Calculated properties

Compound; Space group; Theory; Remark; Maximum atomic magnetic moment μ_max [μB]; Saturation magnetization [T]; Modulus of the electron spin polarization P(EF) [%]; Energy change from FM to the most stable non-FM ordering [meV per magnetic atom]
Co2IY2; #194; r2SCAN; the magnetic order is undecided; 1.68; 0.28; 20; 4